DFT results

Crystal & Functional & Remark & Result \\
\hline
H at an O vacancy site in amorphous In Zn oxide with In and Zn in the atomic ratio 5:1 & DD-PBE0 & a learned potential made the glass; not checked against measurements; leaves out levels buried in the valence band; some of its traps are shallow in r2SCAN, and may ionise in a larger cell & std. dev. over sites of the occupied defect KS level, charge -1 0.32 eV \\
H_i in a melt-quenched a-InGaZnO$_4$ model, dT/dt = -270 K/ps during the quench & DD-PBE0 & a learned potential made the glass; not checked against measurements; leaves out levels buried in the valence band; some of its traps are shallow in r2SCAN, and may ionise in a larger cell & standard deviation over sites of the filled Kohn-Sham defect level (charge -1, as a hydroxyl beside two trapped electrons) 0.47 eV \\
interstitial hydrogen in amorphous indium gallium zinc oxide (In:Ga:Zn = 1:2:1) & DFT (r2SCAN) & a learned potential made the glass; not checked against measurements; leaves out levels buried in the valence band; some of its traps are shallow in r2SCAN, and may ionise in a larger cell & standard deviation over sites of the filled Kohn-Sham defect level (charge -1, as a hydroxyl beside two trapped electrons) 0.42 eV \\
oxygen vacancy in amorphous Ga$_2$O$_3$ & DFT (r2SCAN) & a learned potential made the glass; probably too shallow; leaves out levels buried in the valence band & std. dev. over sites of the occupied defect KS level, charge 0 0.32 eV \\
oxygen vacancy in amorphous In–Ga–Zn–O (In:Ga:Zn = 3:2:1) & DFT (r2SCAN) & a learned potential made the glass; probably too shallow; leaves out levels buried in the valence band; some of its traps are shallow in r2SCAN, and may ionise in a larger cell & std. dev. over sites of the occupied defect KS level, charge 0 0.31 eV \\
H at an O vacancy site in amorphous Ga Zn oxide with Ga and Zn in the atomic ratio 1:1 & HSE06 (relaxed in HSE06) & a learned potential made the glass; not checked against measurements; leaves out levels buried in the valence band; some of its traps are shallow in r2SCAN, and may ionise in a larger cell & std. dev. over sites of the occupied defect KS level, charge -1 0.47 eV \\
O-vacancy defect in an a-In-Ga-O film composition of In:Ga = 1:5 (atomic) & DD-PBE0 & a learned potential made the glass; may be too deep; leaves out levels buried in the valence band & std. dev. over sites of the occupied defect KS level, charge 0 0.44 eV \\
oxygen vacancy in amorphous In–Ga–Zn–O (In:Ga:Zn = 1:1:2) & hybrid DFT (HSE06) & a learned potential made the glass; probably too shallow; leaves out levels buried in the valence band; some of its traps are shallow in r2SCAN, and may ionise in a larger cell & std. dev. over sites of the occupied defect KS level, charge 0 0.34 eV \\
H at an O vacancy site in amorphous In Ga oxide with In and Ga in the atomic ratio 3:1 & DFT (r2SCAN) & a learned potential made the glass; not checked against measurements; leaves out levels buried in the valence band; some of its traps are shallow in r2SCAN, and may ionise in a larger cell & std. dev. over sites of the occupied defect KS level, charge -1 0.30 eV \\
oxygen vacancy in amorphous In–Ga–Zn–O (In:Ga:Zn = 1:1:4) & DD-PBE0 & a learned potential made the glass; may be too deep; leaves out levels buried in the valence band; some of its traps are shallow in r2SCAN, and may ionise in a larger cell & std. dev. over sites of the occupied defect KS level, charge 0 0.43 eV \\
interstitial H in amorphous In-Ga-Zn oxide (In:Ga:Zn = 1:3:2) & DD-PBE0 & a learned potential made the glass; not checked against measurements; leaves out levels buried in the valence band; some of its traps are shallow in r2SCAN, and may ionise in a larger cell & standard deviation over sites of the filled Kohn-Sham defect level (charge -1, as a hydroxyl beside two trapped electrons) 0.51 eV \\
O-vacancy defect in an a-In-Zn-O film composition of In:Zn = 2:1 (atomic) & DFT (r2SCAN) & a learned potential made the glass; probably too shallow; leaves out levels buried in the valence band; some of its traps are shallow in r2SCAN, and may ionise in a larger cell & std. dev. over sites of the occupied defect KS level, charge 0 0.25 eV \\
H at an O vacancy site in amorphous In Zn oxide with In and Zn in the atomic ratio 1:3 & DD-PBE0 & a learned potential made the glass; not checked against measurements; leaves out levels buried in the valence band; some of its traps are shallow in r2SCAN, and may ionise in a larger cell & std. dev. over sites of the occupied defect KS level, charge -1 0.28 eV \\
interstitial H in amorphous In-Zn oxide (In:Zn = 1:2) & DD-PBE0 & a learned potential made the glass; not checked against measurements; leaves out levels buried in the valence band; some of its traps are shallow in r2SCAN, and may ionise in a larger cell & standard deviation over sites of the filled Kohn-Sham defect level (charge -1, as a hydroxyl beside two trapped electrons) 0.45 eV \\
interstitial hydrogen in amorphous indium gallium zinc oxide (In:Ga:Zn = 1:3:6) & hybrid DFT (HSE06) & a learned potential made the glass; not checked against measurements; leaves out levels buried in the valence band; some of its traps are shallow in r2SCAN, and may ionise in a larger cell & standard deviation over sites of the filled Kohn-Sham defect level (charge -1, as a hydroxyl beside two trapped electrons) 0.46 eV \\
an O vacancy in amorphous In-Ga oxide (In:Ga = 1:1) & DD-PBE0 & a learned potential made the glass; may be too deep; leaves out levels buried in the valence band; some of its traps are shallow in r2SCAN, and may ionise in a larger cell & std. dev. over sites of the occupied defect KS level, charge 0 0.46 eV \\
hydrogen interstitial (H_i) in amorphous Ga-Zn oxide with Ga:Zn = 5:1 & DFT (r2SCAN) & a learned potential made the glass; not checked against measurements; leaves out levels buried in the valence band; some of its traps are shallow in r2SCAN, and may ionise in a larger cell & standard deviation over sites of the filled Kohn-Sham defect level (charge -1, as a hydroxyl beside two trapped electrons) 0.44 eV \\
O-vacancy defect in an a-Ga-Zn-O film composition of Ga:Zn = 2:1 (atomic) & DD-PBE0 & a learned potential made the glass; may be too deep; leaves out levels buried in the valence band & std. dev. over sites of the occupied defect KS level, charge 0 0.39 eV \\
O vacancy filled by one H in amorphous In-Ga-Zn oxide, In:Ga:Zn atomic ratio 2:1:3 & DD-PBE0 & a learned potential made the glass; not checked against measurements; leaves out levels buried in the valence band; some of its traps are shallow in r2SCAN, and may ionise in a larger cell & std. dev. over sites of the occupied defect KS level, charge -1 0.37 eV \\
O vacancy filled by one H in amorphous In-Sn-Zn oxide, In:Sn:Zn atomic ratio 3:1:2 & hybrid DFT (HSE06) & a learned potential made the glass; not checked against measurements; leaves out levels buried in the valence band; some of its traps are shallow in r2SCAN, and may ionise in a larger cell & std. dev. over sites of the occupied defect KS level, charge -1 0.29 eV \\
interstitial hydrogen in amorphous indium gallium zinc oxide (In:Ga:Zn = 4:1:1) & DD-PBE0 & a learned potential made the glass; not checked against measurements; leaves out levels buried in the valence band; some of its traps are shallow in r2SCAN, and may ionise in a larger cell & standard deviation over sites of the filled Kohn-Sham defect level (charge -1, as a hydroxyl beside two trapped electrons) 0.43 eV \\
O-vacancy defect in an a-In-Ga-O film composition of In:Ga = 1:2 (atomic) & hybrid DFT (HSE06) & a learned potential made the glass; probably too shallow; leaves out levels buried in the valence band; some of its traps are shallow in r2SCAN, and may ionise in a larger cell & std. dev. over sites of the occupied defect KS level, charge 0 0.46 eV \\
O vacancy filled by one H in amorphous In-Ga-Zn oxide, In:Ga:Zn atomic ratio 10:1:1 & DFT (r2SCAN) & a learned potential made the glass; not checked against measurements; leaves out levels buried in the valence band; some of its traps are shallow in r2SCAN, and may ionise in a larger cell & std. dev. over sites of the occupied defect KS level, charge -1 0.21 eV \\
interstitial hydrogen in amorphous indium gallium zinc oxide (In:Ga:Zn = 2:3:1) & HISS & a learned potential made the glass; not checked against measurements; leaves out levels buried in the valence band; some of its traps are shallow in r2SCAN, and may ionise in a larger cell & standard deviation over sites of the filled Kohn-Sham defect level (charge -1, as a hydroxyl beside two trapped electrons) 0.69 eV \\
hydrogen interstitial (H_i) in amorphous In-Ga oxide with In:Ga = 2:1 & DD-PBE0 & a learned potential made the glass; not checked against measurements; leaves out levels buried in the valence band; some of its traps are shallow in r2SCAN, and may ionise in a larger cell & standard deviation over sites of the filled Kohn-Sham defect level (charge -1, as a hydroxyl beside two trapped electrons) 0.43 eV \\
O vacancy filled by one H in amorphous In-Ga-Zn oxide, In:Ga:Zn atomic ratio 5:1:3 & DFT (r2SCAN) & a learned potential made the glass; not checked against measurements; leaves out levels buried in the valence band; some of its traps are shallow in r2SCAN, and may ionise in a larger cell & std. dev. over sites of the occupied defect KS level, charge -1 0.22 eV \\
O-vacancy defect in an a-Ga-Zn-O film composition of Ga:Zn = 1:5 (atomic) & DD-PBE0 & a learned potential made the glass; may be too deep; leaves out levels buried in the valence band & std. dev. over sites of the occupied defect KS level, charge 0 0.40 eV \\
hydrogen interstitial (H_i) in amorphous In-Zn oxide with In:Zn = 1:5 & DFT (r2SCAN) & a learned potential made the glass; not checked against measurements; leaves out levels buried in the valence band; some of its traps are shallow in r2SCAN, and may ionise in a larger cell & standard deviation over sites of the filled Kohn-Sham defect level (charge -1, as a hydroxyl beside two trapped electrons) 0.27 eV \\
interstitial H in amorphous In-Ga-Zn oxide (In:Ga:Zn = 2:2:1) & DFT (r2SCAN) & a learned potential made the glass; not checked against measurements; leaves out levels buried in the valence band; some of its traps are shallow in r2SCAN, and may ionise in a larger cell & standard deviation over sites of the filled Kohn-Sham defect level (charge -1, as a hydroxyl beside two trapped electrons) 0.24 eV \\
an O vacancy holding one H in amorphous In-Ga-Zn oxide (In:Ga:Zn = 2:1:2) & HISS & a learned potential made the glass; not checked against measurements; leaves out levels buried in the valence band; some of its traps are shallow in r2SCAN, and may ionise in a larger cell & std. dev. over sites of the occupied defect KS level, charge -1 0.37 eV \\